(0001) surface of ruthenium with every fcc hollow occupied by one hydrogen atom, surface Ru atom (bonded to H and 9 Ru, and to O of the adsorbate; level with the adsorbate-free surface's top heavy atom; one of 3 alike) beside adsorbed atomic O, adsorbed at a surface density of 0.99 × 10¹⁴ per cm² by r2SCAN ΔSCF on r2SCAN+rVV10 geometries (remark: at best metastable, as a reacted form is lower; a bond of the surface opens) => core-level Ru 3d5/2 binding energy (from the Fermi level, calibrated to one measured line) 280.07 eV, core-level Ru 3d5/2 binding-energy shift (relative to the substrate's own line) 0.07 eV, initial-state part of the Ru 3d5/2 shift (relative to the substrate's own line) 0.16 eV, final-state (screening) part of the Ru 3d5/2 shift (relative to the substrate's own line) -0.09 eV